Computed values

1. orthorhombic HfPb2S4 in Pbam: GLLB-SC (remark: doubtful) harmonic average of the effective mass of holes over crystal directions 0.594 m_0
2. rhombohedral Sn2MgSrO6 in R3: DFT (PBEsol) (remark: doubtful) harmonic average of the effective mass of holes over crystal directions 3.035 m_0
3. InAl5As3P3 in P3m1, -2.25% uniaxial strain along [11-20], other dimensions held: DFT (PBEsol) (remark: doubtful: the gap is so narrow that the bands may be inverted) harmonic average of the effective mass of holes over crystal directions 0.280 m_0
4. trigonal Ta2PbO6 in P-31m: rSCAN harmonic average of the effective mass of holes over crystal directions 0.654 m_0